Calculated properties

[HSE06-D3(BJ)//r²SCAN+rVV10] α-cristobalite SiO2(101) with 4.9 single silanols per nm², reaction O-Hf(C5H5)(NMe2)2* + H → O-Hf(C5H5)(NMe2)(NMeCH2)* + H2 (hydrogen abstraction by a radical; following O-H* + HfCp(NMe2)3 → O-Hf(C5H5)(NMe2)2* + HNMe2; the grafted Hf is bonded to one O of the surface), 1.63 nm² cell (remark: not checked against measurements): energy of adsorption before reaction, with negative values for bound states = 0.06 eV, reaction energy with both reactants and products at infinite separation = -0.50 eV, reaction energy from separated reactants to adsorbed products, before desorption = -0.57 eV, desorption energy E_des (gaseous product) = 0.07 eV
[RPBE//r²SCAN+rVV10] Si(111):H, reaction SiH4(g) + H* → SiH3* + H2(g) (exchange with a surface group; the molecule's Si atom gives one of its own H atoms to the leaving group, and takes the surface's) at a surface Si atom, 1.15 nm² simulation cell (remark: not checked against measurements): energy of adsorption before reaction, with negative values for bound states = 0.09 eV, reaction energy with both reactants and products at infinite separation = 0.05 eV, reaction energy from separated reactants to adsorbed products, before desorption = 0.05 eV, desorption energy E_des (gaseous product) = 0.00 eV